{"compound": "amorphous In-Ga-Zn-O (In:Ga:Zn = 3:1:2)", "system": "O atom (bonded to 2 In and 2 Zn; 2.64 Å from the defect) at an O vacancy (charge +2; the missing O was bonded to 3 In and 1 Zn; nearest metals Zn at 1.9 Å, In at 2.3 Å, In at 2.4 Å, In at 2.6 Å and In at 3.4 Å)", "method": "LAK on r²SCAN geometries", "remark": "such values missed their lab check; a learned potential made the glass; includes a lasting rearrangement of the glass", "¹⁷O quadrupole coupling constant (C_Q) [MHz]": -2.92}